Compound  Symmetry  Case  Functional  Remark  Result
Ta2W2Mo  Fmm2  -2.4% uniaxial strain along [001]  PBEsol  -  density of states within about 0.2 eV of the Fermi level 0.542 states/eV per atom; energy relative to the unstrained cell 8.671 meV/atom; uniaxial stress, positive in tension -7.012 GPa
PtSi₃W₂  Cm  in the unit cell of W₂GeSi₃  WC  -  density of states within about 0.2 eV of the Fermi level 0.469 states/eV per atom
lanthanum tritelluride  -  2D form, ε_biax = -1% in plane  PBE  doubtful  density of states within about 0.2 eV of the Fermi level 0.214 states/eV per atom; energy relative to the unstrained cell 2.378 meV/atom
Ga2PSb  R3m  -  LDA  -  density of states within about 0.2 eV of the Fermi level 0.044 states/eV per atom